According to DD-PBE0 on HSE06 geometries, Os on Ti's site in tetragonal SrTiO3 (space group I4/mcm) (charge -1, spin 1/2, about C4h symmetry, nucleus: Ti with 6 O at 1.85 to 2.02 Å, 3.87 Å from the atom with the most spin, mean of 2 alike) (remark: not checked against measurements; some of the distortion may be the host's own) has a ⁴⁷Ti quadrupolar coupling constant of -11.7 MHz.
According to PBEsol on HSE06 geometries, an Ag-on-Ti substitution in rutile (O2Ti) (charge 0, spin 1/2, about D2h symmetry, nucleus: Ti with 6 O at 1.92 to 2.02 Å, 2.97 Å from the atom with the most spin, mean of 2 alike) (remark: not checked against measurements; this charge is never the stable one) has a ⁴⁷Ti quadrupolar coupling constant of -21.9 MHz.
At the PBEsol on HSE06 geometries level, F on O's site next to Ti on Hf's site in monoclinic HfO2 (space group P21/c) (charge 0, spin 1/2, on the O site with 3 Hf at a mean 2.08 Å, about C1 symmetry, nucleus: Ti with 6 O at 2.00 to 2.32 Å and 1 F at 2.21 Å, part of the defect and with the most spin) (remark: not checked against measurements; the sign means little, as η is near 1) shows a ⁴⁷Ti quadrupolar coupling constant of -45.2 MHz.
At the DD-PBE0 on HSE06 geometries level, a Ti-on-Zr substitution adjacent to a vacant O site in baddeleyite (O2Zr) (charge -1, spin 1/2, on the O site with 3 Zr at a mean 2.09 Å, about C1 symmetry, nucleus: Ti with 6 O at 2.04 to 2.40 Å, part of the defect and with the most spin) (remark: not checked against measurements) shows a ⁴⁷Ti quadrupolar coupling constant of -28.7 MHz.